Calculated properties

formula  symmetry  case  method  remark  result
quartz (SiO2)  P3221  N at the O position neighboring S at the O position, lowest formation energy configuration for each q  HSE06  not checked against measurements  change in charged-state formation energy at EF = VBM, q = +1, hydrostatic ΔV/V = -1.5% -32 meV; change in charged-state formation energy at EF = VBM, q = +1, hydrostatic ΔV/V = +1.5% 49 meV; change in defect formation energy at -2% biaxial strain in the (001) plane for charge state +1, with the Fermi level at the VBM -151 meV; change in defect formation energy at +2% biaxial strain in the (001) plane for charge state +1, with the Fermi level at the VBM 240 meV; formation enthalpy change of the defect in charge state +1 with uniaxial loading along [100] to -1% strain, preferred orientation, Fermi energy at the valence-band edge -72 meV; formation enthalpy change of the defect in charge state +1 with uniaxial loading along [100] to +1% strain, preferred orientation, Fermi energy at the valence-band edge 16 meV
ferroelectric Pca21-phase Hf0.5Zr0.5O2 with uncompensated V_O (1.56% of O sites)  -  Hf16Zr16O63 SQS (one configuration), (111) film strained biaxially by 0%, collective polarization reversal, o-t-o path  LDA  not checked against measurements  ferroelectric switching barrier 56.8 meV per formula unit; energy of the switched state relative to the initial state, with the dopant sites unchanged -0.3 meV per formula unit; spontaneous polarization Ps (half the switched charge along c) 57.7 μC/cm²
Si on Al's site near the interface of Al2O3 on Si(001)  -  2.5 Å into the amorphous Al2O3 from interface 2, the lower (001) face of Si against Al2O3, at a site bonded to 4 O, Fermi level at the VBM of Si, against Si and fcc Al  HSE06  one site in one model; includes a wider rearrangement of the stack; a hybrid's energy for a metal is a doubtful reference; not checked against measurements  E_form(q = +1) 0.55 eV
AlN  -  Ca at the Al position neighboring Si at the Al position, charge +1, spin 1/2, about C1 symmetry, nucleus: Si with 4 N at 1.72 to 1.79 Å, part of the defect, 5.26 Å from the atom with the most spin  HSE06  the isotropic part lacks core polarization  isotropic hyperfine constant a(²⁹Si) 0.01 MHz; b(²⁹Si) (A∥ = a + 2b) -0.11 MHz
gas-phase dissociative ionization e⁻ + MgCp(CF3) → MgCp⁺ + CF3 + 2 e⁻  -  -  ωB97M-V//ωB97X-D3(BJ)  not checked against measurements  thermochemical threshold at 0 K 9.57 eV
a free-standing (111) film of 6 cation layers cut from polar orthorhombic (Pca21) ZrO2  -  polar axis c, with 1 × (OH⁻ added on the positive face and H⁺ added on the negative face), doped with 1 La for Zr and 1 interstitial H per 46 Å² cell, dopants in the outermost cation layer at the polarization's negative face  r2SCAN+rVV10  not checked against measurements; sensitive to the arrangement of H; the k-mesh can miss a band edge  ionization potential E_vac − E_VBM at the positively polarized surface 6.53 eV; ionization potential of the negatively polarized surface 5.10 eV; electron affinity χ of the positively poled surface 2.51 eV; electron affinity (EA) on the face with negative polarisation charge 1.08 eV; calculated Eg (counting any surface states) 4.02 eV
anatase TiO2  I41/amd  vanadium at the Ti position, charge 0, spin 1/2, about Cs symmetry, nucleus: O with 2 Ti at 1.91 to 1.96 Å and 1 V at 2.00 Å, 2.0 Å from the atom with the most spin  HSE06  -  ¹⁷O principal hyperfine coupling constant (smallest in magnitude) 1.29 MHz; oxygen-17 hyperfine interaction tensor eigenvalue with the middle absolute value 3.90 MHz; ¹⁷O principal hyperfine coupling constant (largest in magnitude) 5.00 MHz; core-polarisation term of the isotropic ¹⁷O HFCC -0.93 MHz
Ni  -  Au–vacancy pair, ground-state configuration along the migration path  RPBE  -  m_loc (solute) 0.0 μ_B; difference in total spin moment between the defective and perfect supercells, M(defect) − M(perfect) -1.5 μ_B
TaB2  P6/mmm  migration of the In interstitial  r2SCAN  -  transition-state indium magnetic moment 0 μ_B; relaxation volume ΔV_rel at the transition state 35.2 Å3; nearest indium-boron distance at the transition state 2.22 angstrom; nearest indium-tantalum distance at the transition state 2.58 angstrom
Ni(C2H5)Cl(ads) → NiCl(ads) + C2H5(ads) on NiAl(100) with Al termination  -  -  optB88-vdW//rev-vdW-DF2  this method puts whole depositions too far uphill  reaction energy relative to isolated adsorbed species, without coadsorbate interactions -0.21 eV
I-substituted SnO2 (P42/mnm, O-site dopant fraction x = 3.12%, N_I = 1.7×10²¹ cm⁻³)  -  neutral-dopant supercell, cell held at the pristine r2SCAN lattice, mirror-only site symmetry, spin-orbit coupling omitted  LAK on r2SCAN geometries  the same calculation in HSE06 missed its lab check; the host is distorted throughout the cell; another form is close in energy, and other methods may prefer it  Drude effective mass in the c direction of the dopant-free host with the same number of electrons in rigid bands 0.397 m0; in-plane (⊥ c) electron optical mass for the rigid-band host at equal carrier concentration 0.489 m0
m-ZrO2  -  Ga at the Zr position, charge 0, spin 1/2, about C1 symmetry, nucleus: Zr with 7 O at 2.05 to 2.29 Å, 2.29 Å from the atom with the most spin  PBEsol on HSE06 geometries  a lower, rearranged state exists; the isotropic part is numerically unsure by about 3 MHz; the isotropic part lacks core polarization  ⁹¹Zr isotropic hyperfine coupling constant 7.49 MHz
substitutional Sn on the W site in amorphous WSi2  -  site-averaged  RPBE on r2SCAN geometries  not checked against measurements; a learned potential made the glass  site-substitution energy against elemental bulk Sn and W 2.48 eV
post-reaction complex of the ligand exchange Ti(CH3)Cl3 + Zn(C2H5)2 → Ti(C2H5)(CH3)Cl2 + Zn(C2H5)Cl in the gas phase  -  calculated as a singlet  ωB97X-D3(BJ)  -  interatomic distance R(Ti-Cl) for the bond cleaved during the reaction 2.49 angstrom; MBO(Ti–Cl) for the bond broken during the reaction 0.57; interatomic distance R(Zn-C) for the bond cleaved during the reaction 4.60 angstrom; MBO(Zn–C) for the bond broken during the reaction 0.00; Ti-C bond distance (bond that forms during the reaction) 2.04 angstrom; titanium-carbon bond order from Mayer analysis for the bond that the reaction forms 1.13
Si  -  N on a lattice site neighboring S on a lattice site, M_tot = 0 μ_B at q = +1, M_tot = 1 μ_B at q = 0  HSE06  depends on the cell's size; such values missed their lab check  0 K emission peak width (FWHM) for capture of a VBM hole by the 0 charge state 0.06 eV
amorphous In-Ga-Zn oxide (In:Ga:Zn = 2:3:1)  -  O atom (bonded to 1 In and 2 Ga; 3.22 Å from the defect) at an O vacancy (charge 0; the missing O was bonded to 1 In and 2 Ga; nearest metals Ga at 1.6 Å, In at 1.7 Å, Ga at 2.2 Å, Zn at 2.9 Å and In at 3.1 Å)  LAK on r2SCAN geometries  such values missed their lab check; a learned potential made the glass  ¹⁷O QCC (C_Q) 4.73 MHz